Calculated properties

According to finite-field PBEsol, those unreacted O-H bonds that were held in place (3 per cell) around the step O-HfCl3* + MeNH2 → O-HfCl2(NHMe)* + HCl (earlier: HfCl4 binds at O-H and loses Cl as HCl) on low-cristobalite SiO2(101) (single-silanol coverage: 4.9 nm⁻²) (A_cell = 1.6 nm²) (remark: not checked against measurements; another conformer than in r2SCAN+rVV10; each bond is taken as a local mode) has a total integrated IR intensity of their stretching bands before the step (out-of-plane polarization) of 30 km/mol.